{"formula": "Pt2SnSi2", "sg": "P63/mmc, hexagonal", "case": "As_{Sn}, 1 out of 8", "xc": "DFT (PBEsol)", "substitution energy E_sub [eV]": 0.83}
{"formula": "wurtzite beryllium oxide", "case": "Sb_{Be}, 1 out of 24", "experiment": "undoped BeO (P63mc): band gap = 10.4 eV", "xc": "DSH", "remark": "doubtful: the run may have ended in a false, metastable or unconverged electronic or spin state", "theoretical widest DOS gap near the Fermi level EF [eV]": 2.907, "theoretical ε(lowest unoccupied) − ε(highest occupied) [eV]": 0.000}